Calculated properties

compound  space group  system  theory  remark  result  experiment
La$_2$Pd$_4$Zn$_3$In  No. 115  neutral antisite La on the Pd sublattice (La$_{\mathrm{Pd}}$) (site 2 of 3), 30-atom cell  r²SCAN  -  mean radial shift ⟨Δr⟩ of the defect's first neighbours (negative if inward) 0.301 Å; max. displacement of host atoms 0.381 Å  -
K2Li4LuScSb4  C2/m  -  MS1  doubtful: it includes the strain energy of another functional's geometry  formation energy referenced to the P$\bar{3}$m1 phases of KLi$_2$LuSb$_2$ and KLi$_2$ScSb$_2$ 1.722 meV/atom  -
A15 Cr$_3$Ir  -  Nb-for-Cr substitution (Nb$_{\mathrm{Cr}}$), 1 in 24  MACE-MPA-0 (machine-learned potential)  -  substitutional energy -0.2 eV  -
Fr$_3$KBrCl$_3$  No. 38  -  GGA-PBEsol  -  G$_{VRH}$ 6.40 GPa; modulus of elasticity (Hill average) 16.69 GPa; highest Γ-point phonon frequency of the simulation cell 142.4 cm^-1; formation energy referenced to the Cmmm phases of Fr$_3$KBr$_4$ and Fr$_3$KCl$_4$ 0.175 meV/atom; VRH Poisson's ratio 0.305; longitudinal wave speed c$_L$ in a polycrystal 2.261 km s⁻¹  -
Ba$_2$LaN$_2$  No. 12  -  vdW-DF-cx  -  density of states within about 0.4 eV of the Fermi energy 0.307 states/eV per atom  -
Ti$_2$W  No. 11  (010) slab, 8.9 Å film  GGA-PBEsol  -  theoretical band gap E$_g$ 0.0 eV  -
TaO$_2$I  No. 63  -  r²SCAN+D3(BJ)  -  theoretical min. direct gap 1.266 eV  -
TiAl  No. 51  Mo-for-Ti substitution (Mo$_{\mathrm{Ti}}$) (next to 6 Al and 6 Ti), 1 in 16  vdW-DF3-opt2  doubtful: it includes the strain energy of another functional's geometry  substitutional energy 0.1 eV  -
L12 Fe$_3$Ge  -  Rh-for-Fe substitution (Rh$_{\mathrm{Fe}}$), 1 in 24  GGA-PBEsol  -  density of states within about 0.4 eV of the Fermi energy 0.894 states/eV per atom; spin polarization near the Fermi level -51.21 %; net spin magnetization integrated over the cell 48.58 μB; largest atomic spin magnetic moment 2.217 μB  -
V$_4$Pd  No. 69  (010) slab, 6.4 Å film  vdW-DF  -  density of states within about 0.2 eV of the Fermi energy 1.138 states/eV per atom  -
TaNbPd$_{10}$Ag$_4$  No. 65  -  r²SCAN  -  mean atomic volume 16 Å³ per atom  -
Hf$_2$Si  No. 189  -  rev-vdW-DF2  -  E$_f$ -0.7 eV per atom  Hf2Si (I4/mcm): formation enthalpy -190 kJ/mol, or -0.65 eV/atom (298 K)
Co2Pt6Ni  Fmmm  neutral Ni-on-Co antisite, 27-atom cell, from the pure elements  r²SCAN  -  formation energy E$_f$ 0.1 eV  -
Ta$_4$GaC$_3$  No. 194  Si-for-Ga substitution (Si$_{\mathrm{Ga}}$), 25% Si  r²SCAN+D3(BJ)  -  density of states within about 0.4 eV of the Fermi energy 0.309 states/eV per atom  -
HfGeN$_2$O  No. 9  -  GGA-PBEsol  -  minimum optical phonon frequency ω$_{min}$ at the Γ point (imaginary modes negative) 97.63 cm^-1; average high-frequency dielectric constant 4.176; isotropically averaged refractive index n(λ → ∞) 2.044  -
Ag2Al  P4/nmm  -  r²SCAN+rVV10  doubtful  density of states within about 0.2 eV of the Fermi energy 0.288 states/eV per atom  -
Zr$_2$ZnIn  No. 47  (110) slab, 7.4 Å film  GGA-PBEsol  -  density of states within about 0.2 eV of the Fermi energy 1.243 states/eV per atom  -
Ta$_3$C$_2$  No. 166  Zr-for-Ta substitution (Zr$_{\mathrm{Ta}}$) (6-fold site), 1 in 21  GGA-PBEsol  -  substitutional energy -0.5 eV  -
NaRuPb$_2$O$_6$  No. 14  -  DFT-LDA  -  net magnetic moment μ 0.1 μB per atom  -
MgZr$_4$InC$_2$  No. 187  neutral antisite Mg on the Zr sublattice (Mg$_{\mathrm{Zr}}$) (site 2 of 2), 32-atom cell, from the pure elements  MACE-MPA-0 (machine-learned potential)  -  formation energy E$_f$ 1.4 eV  -
Cs$_2$OsO$_2$Cl$_4$  No. 139  (100) slab, 14.4 Å film  r²SCAN  -  VBM depth below vacuum 6.1 eV  -
CoCuAl4  P3m1  Si substituting for Al (next to 9 Al and 3 Cu), 1 in 16  r²SCAN+rVV10  -  density of states within about 0.4 eV of the Fermi energy 0.411 states/eV per atom; spin polarization near the Fermi level -22.04 %; net spin magnetization integrated over the cell 3.725 μB; largest atomic spin magnetic moment 1.069 μB  -
Nb6RhAu  Pm-3  Pt substituting for Au, 1 in 4  r²SCAN  -  substitutional energy -1.3 eV  -
ScInAl2N4  C2/m  (010) surface, 6.1 Å film  r²SCAN+rVV10  -  electron affinity (EA) 3.6 eV  -
Ba$_5$InAl$_5$  No. 187  neutral Ba vacancy defect (Vac$_{\mathrm{Ba}}$) (5-fold site), 33-atom cell  HSE  -  density of states within about 0.4 eV of the Fermi energy 0.575 states/eV per atom  -
PdAu$_6$Sn  No. 187  Sb-for-Sn substitution (Sb$_{\mathrm{Sn}}$), 1 in 6  PET-MAD-S 1.6 (machine-learned potential)  -  substitutional energy 0.5 eV  -
LaZr$_2$Ga$_2$  No. 139  (100) slab, 8.5 Å film  GGA-PBEsol  -  surface energy 1.6 J m-2  -
Ag$_2$CdGeSe$_3$Te  No. 38  -  GGA-PBEsol  -  mean atomic volume 27 Å³ per atom  -
MnAlSi  No. 62  (010) slab, 9.1 Å film  SCAN+rVV10  doubtful: the run may have ended in a false, metastable or unconverged electronic or spin state  net magnetic moment μ 0.4 μB per atom  -
CsBr$_2$  No. 139  -  r²SCAN  -  mean atomic volume 45 Å³ per atom  -
Sc6BSe5  C2/m  -  r²SCAN+rVV10  -  density of states within about 0.4 eV of the Fermi energy 0.424 states/eV per atom  -
Zr4NbZn3  P4/mmm  Na substituting for Zr (next to 4 Nb, 4 Zn and 6 Zr), 6.25% Na  GGA-PBEsol  -  density of states within about 0.4 eV of the Fermi energy 0.873 states/eV per atom  -